Computed values

- otherwise H-covered Si(001)-(2×1) with SB steps (rebonded), reaction Si2H6(g) → Si2H5* + H* (dissociative adsorption) at two neighbouring rebonded atoms at a step's foot (bare Si and bare Si), periodic surface cell, 4.73 nm²: HSE06-D3(BJ)//r²SCAN+rVV10 (remark: not checked against measurements) E_ads of the unreacted molecule (negative = bound) -0.61 eV, reaction energy ΔE, separated reactants → product -2.80 eV